DFT results

Crystal, Symmetry, System, Method, Remark, Result
In1 K2 O4 Sc1, "P2/m, no. 10", "P_O (next to 2 In and 1 Sc), substitution level 1/16", r2SCAN0, doubtful, calculated largest energy gap near the Fermi level 2.567 eV
YbAu3, Pmmn, "(001) surface, 10.4 Å film", MS-PBEl, doubtful, workfunction 3.28 eV
ε-VPO5, Cc, "Si substituting for P, 1 in 4", PBEsol, -, net spin magnetization integrated over the cell 1 μB; largest on-site spin moment 0.075 μB
Ni3 Ru1 Si2, "Pmc21, no. 26", -, r2SCAN, -, "near-Fermi-level density of states (DOS, window half-width ≈ 0.4 eV) 0.567 states/eV per atom"
Al6 Co1 Ni3 Ru2, "P3m1, no. 156", -, OFR2, -, "near-Fermi-level density of states (DOS, window half-width ≈ 0.4 eV) 0.490 states/eV per atom"
Zn4S2SeTe, I-4, "neutral Li interstitial, 32-atom cell, from the pure elements", PBEsol, -, defect formation enthalpy ΔHf 0.67 eV
Al1 F5 Mn1, "Cmcm, no. 63", "Cu_Mn, substitution level 1/6", optPBE-vdW, doubtful: it includes the strain energy of another functional's geometry, ΔE_sub 2.70 eV
La6SbTe3S2, C2/m, -, PBEsol, -, ΘD (elastic) 240.2 K
ordered Ga0.375Al0.625As, "Pmm2, no. 25", "V_As^{0} (site 5 of 6), supercell of 64 atoms", r2SCAN, -, calculated largest energy gap near the Fermi level 0.977 eV; calculated HOMO-LUMO energy gap ΔEHL 0.000 eV
Br6 Cu2 Ir1, "R-3, no. 148", -, rVV10, -, mean atomic volume 24.5 Å³/atom
Pt2Se3Te, P1, "neutral Pt vacancy (next to 3 Se and 3 Te), 36-atom cell", r2SCAN+D3(BJ), -, "near-Fermi-level density of states (DOS, window half-width ≈ 0.4 eV) 0.267 states/eV per atom"
Cu1 Pt3 (110) surface, "P4/mmm, no. 123", 3.9 Å thick film, r2SCAN+SOC, doubtful: it includes the strain energy of another functional's geometry, surface energy per unit area 2.10 J/m²